Computed values

Compound, Symmetry, Case, Functional, Remark, Result, measured
ZrN, P63/mmc, "neutral C interstitial, 36-atom cell", LDA, -, DOS near EF (about ±0.4 eV) 0.278 states/eV per atom, -
Ta3Nb4VC6N2, Cm, -, r²SCAN, -, DOS near EF (about ±0.4 eV) 0.617 states/eV per atom; excess enthalpy over a mechanical mixture of Cm Ta3Nb4VN8 and Cm Ta3Nb4VC8 -4.471 meV per atom, -
ZrTi4N5, C2/m, "neutral Vac_Ti (site 2 of 2), 30 atoms/cell", GGA-PBE, -, DOS near EF (about ±0.4 eV) 0.334 states/eV per atom, -
B19GeAl4Sb24, P3m1, -, PBE+D3(BJ), -, DOS near EF (about ±0.4 eV) 0.136 states/eV per atom, -
HfZr3, P63/mmc, "Na_Zr, with 16.7% sodium", revTPSS, -, DOS near EF (about ±0.4 eV) 1.097 states/eV per atom, -
NiAs-type zirconium monotelluride, -, "(11-20) slab, film thickness 3.7 Å", LDA, -, DOS near EF (about ±0.4 eV) 1.234 states/eV per atom, -
vacancy-ordered double perovskite cesium hexachloromolybdate(IV), -, "neutral Cs_i, 36 atoms/cell", GGA-PBE, doubtful, DOS near EF (about ±0.4 eV) 0.352 states/eV per atom; spin polarization near EF 99.93 %, -
C15b ZrNi5, -, "neutral Ni_Zr, 24 atoms/cell", GGA-PBE, doubtful, DOS near EF (about ±0.4 eV) 1.410 states/eV per atom; spin polarization near EF -10.94 %, -
CSi3, P3m1, -, TPSS, -, DOS near EF (about ±0.4 eV) 0.193 states/eV per atom, -
diamond-cubic Ge, Fd-3m, -, GGA-PBEsol, -, DOS near EF (about ±0.4 eV) 0.047 states/eV per atom; Voigt–Reuss–Hill shear modulus 47.33 GPa; VRH Young's modulus 115.3 GPa; stiffness matrix element C11 115.0 GPa; stiffness matrix element C12 44.83 GPa; stiffness matrix element C44 57.84 GPa, "shear modulus 54.8 GPa, Young's modulus 128 GPa, C11 128.9 GPa (single crystal, 298 K), C12 48.3 GPa (single crystal, 298 K), C44 67.7 GPa (diamond, single crystal, 300 K)"
Ti2CuAl, Cmmm, "neutral Ti_Al, 32 atoms/cell", revTPSS, -, DOS near EF (about ±0.4 eV) 0.983 states/eV per atom, -
LiFeP, P4/nmm, "Pt_Fe, on 1 of 8 sublattice sites", LDA, -, DOS near EF (about ±0.4 eV) 0.396 states/eV per atom, -
LiIrGa2, I4/mmm, "neutral Vac_Ir, (001)-oriented, in-plane biaxial strain of +1.5%, supercell size 32 atoms", SCAN, -, DOS near EF (about ±0.4 eV) 0.381 states/eV per atom, -
Si2CGe, P3m1, "neutral C-on-Si antisite (3-fold site), 36-atom cell", r²SCAN+D3(BJ), -, DOS near EF (about ±0.4 eV) 0.247 states/eV per atom, -
anti-rutile dititanium nitride, -, "neutral Vac_Ti, 24 atoms/cell", r²SCAN, -, DOS near EF (about ±0.4 eV) 0.556 states/eV per atom, -
iron(III) oxide, R-3c, -, LDA+U, -, DOS near EF (about ±0.4 eV) 0.348 states/eV per atom; spin polarization near EF 12.43 %; largest local magnetic moment (spin contribution) 4.105 Bohr magnetons, "Fe2O3 (α, R-3c): ordered moment 4.9 μB (for Fe)"
HfTiGe2Si2, F222, -, LDA, -, DOS near EF (about ±0.4 eV) 0.358 states/eV per atom, -
AuSn4, C2/c, -, r²SCAN, -, DOS near EF (about ±0.4 eV) 0.384 states/eV per atom, -
MoCoNi3Si7, R3m, -, LDA, -, DOS near EF (about ±0.4 eV) 0.444 states/eV per atom, -
HfTiVN3, P-3m1, "Zr substituting for Ti, 16.7% Zr", rSCAN, -, DOS near EF (about ±0.4 eV) 0.516 states/eV per atom, -
Ni3Pb2Se2 shandite, -, "Ga_Pb (8-fold site), with 25% gallium", GGA-PBE, doubtful, DOS near EF (about ±0.4 eV) 0.565 states/eV per atom; M_tot per cell 0.016 Bohr magnetons; largest local magnetic moment (spin contribution) 0.004 Bohr magnetons, -
NiPSe3, -, sheet, GGA-PBE, not the ground state, DOS near EF (about ±0.4 eV) 0.412 states/eV per atom; spin polarization near EF 0.94 %; largest local magnetic moment (spin contribution) 1.080 Bohr magnetons, -
TaMo2C3, P-6m2, "S_C (site 4 of 4), with 16.7% sulfur", AM05, -, DOS near EF (about ±0.4 eV) 0.198 states/eV per atom, -
GeSi3C3Sn, P3m1, -, SCAN, -, DOS near EF (about ±0.4 eV) 0.119 states/eV per atom, -
Si4C, Cm, "neutral Si vacancy (site 8 of 8), 30-atom cell", GFN1-xTB (tight binding), -, DOS near EF (about ±0.4 eV) 0.256 states/eV per atom, -
SbAs3, R-3m, -, GGA-PBE, doubtful, DOS near EF (about ±0.4 eV) 0.182 states/eV per atom, -
dinickel boride, I4/mcm, -, GGA-PBEsol, -, DOS near EF (about ±0.4 eV) 0.647 states/eV per atom, -
HfTiN2, P4/mmm, -, r²SCAN, -, DOS near EF (about ±0.4 eV) 0.394 states/eV per atom, -
platinum, -, "Ni_Pt, with 3.7% nickel", GGA-PBEsol, -, DOS near EF (about ±0.4 eV) 1.550 states/eV per atom, -
HfZr3N4, Pm-3m, -, GGA-PBE, -, DOS near EF (about ±0.4 eV) 0.335 states/eV per atom; excess enthalpy over a mechanical mixture of Fm-3m HfN and Fm-3m ZrN 0.955 meV per atom; Voigt–Reuss–Hill shear modulus 150.8 GPa; VRH Young's modulus 378.1 GPa; Poisson's ratio from the Hill-averaged bulk and shear moduli 0.253; longitudinal acoustic velocity (polycrystalline average) 7.213 km s⁻¹, -
BFN, P4/mmm, -, BLYP, -, DOS near EF (about ±0.4 eV) 0.217 states/eV per atom; spin polarization near EF -38.61 %; largest local magnetic moment (spin contribution) 3.216 Bohr magnetons, -
InLiO, P4/mmm, "Mg_Li, with 12.5% magnesium and -1.5% equibiaxial strain parallel to (001) in the ordered crystal's frame", GGA-PBEsol, -, DOS near EF (about ±0.4 eV) 0.130 states/eV per atom, -